{"compound": "alpha-aluminum(III) oxide", "space_group": "R-3c, #167", "system": "silver on the aluminum site (AgAl), charge +1, spin 1/2, about C1 symmetry, nucleus: O with 3 Al at 1.85 to 1.99 Å and 1 Ag at 2.12 Å, 2.12 Å from the atom with the most spin", "method": "HSE", "remark": "the sign means little, as η is near 1", "quadrupole coupling eQVzz/h of ¹⁷O [MHz]": -3.20, "field-gradient asymmetry η": 0.95}
{"compound": "monoclinic zirconium(IV) oxide", "system": "missing oxygen atom next to magnesium on the zirconium site (VO–MgZr), charge -1, spin 1/2, on the O site with 3 Zr at a mean 2.09 Å, about C1 symmetry, nucleus: O with 3 Zr at 2.09 to 2.24 Å and 1 Mg at 2.36 Å, 4.46 Å from the atom with the most spin", "method": "r2SCAN on HSE06 geometries", "quadrupole coupling eQVzz/h of ¹⁷O [MHz]": 1.29, "net spin on the atom (in its Voronoi cell) [electrons]": 0.047}